DFT results

At the RPBE level, Li2TaNbS6 (R3, No. 146) shows a directionally averaged hole effective mass (harmonic mean) of 0.831 m_e.
According to LDA, Ga2PAs (Pm, No. 6) (biaxially strained by +2.4% in the (010) plane, cell otherwise fixed) has a directionally averaged hole effective mass (harmonic mean) of 0.109 m_e, a total energy per atom referenced to zero strain of 13.87 meV atom⁻¹ and a ⟨σ_∥⟩ (tension positive) of 4.349 GPa.
At the GGA-PBEsol level, Rb2TiCl4Br2 (Imm2, No. 44) (remark: doubtful) shows a directionally averaged hole effective mass (harmonic mean) of 0.938 m_e.
According to rSCAN, SnGeS3Se (P1, No. 1) (biaxially strained by +3% in the (001) plane, cell otherwise fixed) (remark: doubtful) has a directionally averaged hole effective mass (harmonic mean) of 1.269 m_e.
According to GGA-PBE, Li2TaNbO6 (R-3, No. 148) (shear strain of +1.5% between the [11-20] and [1-100] directions) (remark: doubtful) has a directionally averaged hole effective mass (harmonic mean) of 1.780 m_e.
At the GGA-PBE level, LiZnP (F-43m, No. 216) shows a directionally averaged hole effective mass (harmonic mean) of 0.222 m_e.
At the GGA-PBE level, KS (P-62m, No. 189) shows a directionally averaged hole effective mass (harmonic mean) of 1.950 m_e.
At the GGA-PBE level, MgZnO2 (R3m, No. 160) (biaxially strained by -2.25% in the (10-10) plane) (remark: doubtful) shows a directionally averaged hole effective mass (harmonic mean) of 0.759 m_e.
At the r2SCAN+rVV10 level, WMoSe2Te2 (P-6m2, No. 187) (biaxially strained by +1.2% in the (0001) plane) shows a directionally averaged hole effective mass (harmonic mean) of 0.605 m_e.
At the PBE+D3 level, BiSbSe2Br2 (P21/m, No. 11) shows a directionally averaged hole effective mass (harmonic mean) of 0.740 m_e.
At the GGA-PBEsol level, MgCdZn8O10 (P3m1) (+2% uniaxial strain along [1-100]) (remark: doubtful: the gap is so narrow that the bands may be inverted) shows a directionally averaged hole effective mass (harmonic mean) of 0.677 m_e.
At the WC level, Ga6P5As (Cm, No. 8) shows a directionally averaged hole effective mass (harmonic mean) of 0.172 m_e.
At the GGA-PBEsol level, In2Si2O7 (C2/m, No. 12) (P = 5 GPa) (remark: doubtful) shows a directionally averaged hole effective mass (harmonic mean) of 1.916 m_e.
According to rev-vdW-DF2, Na4Br3Cl (Pm-3m, No. 221) (P = 0.5 GPa) has a directionally averaged hole effective mass (harmonic mean) of 1.008 m_e.
At the LDA level, Pb2ZrTiO6 (Pmm2, No. 25) (remark: doubtful) shows a directionally averaged hole effective mass (harmonic mean) of 0.516 m_e.
At the GGA-PBE level, InSc2GaN4 (I-4m2, No. 119) (shear strain of +1.5% between the [100] and [001] directions) (remark: doubtful) shows a directionally averaged hole effective mass (harmonic mean) of 0.767 m_e.